DFT results

Crystal; Space group; Functional; Remark; Density of states within about 0.2 eV of the Fermi level [states/eV per atom]; Mean Fermi velocity [10⁵ m/s]
CuMnTe2; P4/mmm; PBE; doubtful; 0.534; 6.355